First-principles data

ordered Hf₀.₅Zr₀.₅O₂ in Pc, pair made of a lanthanum substitutional on hafnium and a titanium substitutional on hafnium, polar orthorhombic phase, Hf and Zr in alternate (001) planes, charge -1, atom: O with 1 Hf at 2.05 Å, 2 Zr at 2.08 to 2.15 Å and 1 Ti at 2.58 Å, 2.6 Å from the defect
functional: HSE06 ΔSCF on r2SCAN geometries
remark: such values missed their lab check
core-level O 1s binding-energy shift (relative to the same site in the perfect crystal): -0.60 eV
core-level O 1s binding-energy shift (relative to the mean over O's sites in the perfect crystal): -0.36 eV

amorphous Al2O3 on amorphous InGaZn4O7, added O atom (bonded to 3 In at 2.06 to 2.13 Å; 2.2 Å into the amorphous InGaZn4O7 from the interface) at interstitial O (charge -2; 2.2 Å into the amorphous InGaZn4O7 from the interface) in a stack
functional: PBEsol ΔSCF on HSE06 geometries
remark: atoms' shifts narrowly missed their lab check; one small model of the interface; includes a wider rearrangement of the stack
core-level O 1s binding-energy shift (relative to the mean line inside the amorphous InGaZn4O7 without the defect): -1.04 eV
initial-state part of the O 1s shift (relative to the mean line inside the amorphous InGaZn4O7 without the defect): -1.09 eV
final-state (screening) part of the O 1s shift (relative to the mean line inside the amorphous InGaZn4O7 without the defect): 0.05 eV